First-principles data

BrCuHgS [#51], ε_biax = +1% in the (100) plane / DFT-PBE / theoretical Eg^dir 0.531 eV
Sb4STe5 [Pm], +3% uniaxial strain along [001] / r2SCAN+D4 / theoretical Eg^dir 0.444 eV